Within revPBE+D3(BJ), ordered In0.25Ga0.75S (P3m1, trigonal) is found to have a calculated widest gap near the Fermi level of 1.407 eV and a calculated gap between filled and empty levels of 1.407 eV. The V_Ga^× defect (site 4 of 6) in Ga3P2As (Cm, monoclinic) (36-atom cell) was studied in HSE06, where its calculated widest gap near the Fermi level equals 1.164 eV, its net spin moment of the cell equals 1.003 μB and its largest spin moment on one atom equals 0.231 μB.